α-aluminum(III) oxide, La_Al-Y_Al pair, charge +1, spin 1/2, about C1 symmetry, nucleus: Al with 6 O at 1.84 to 1.97 Å, 1.87 Å from the atom with the most spin | PBEsol on HSE06 geometries (remark: the isotropic part lacks core polarization) | isotropic hyperfine parameter a for ²⁷Al -8.13 MHz | ²⁷Al anisotropic hyperfine constant b (A∥ = a + 2b) 0.57 MHz